DFT results

r2SCAN gives the (55-1)/(117) asymmetric tilt interface between two fcc Rh grains in the Σ3 misorientation about [1-10] a shortest Rh-Rh distance of 2.58 Å.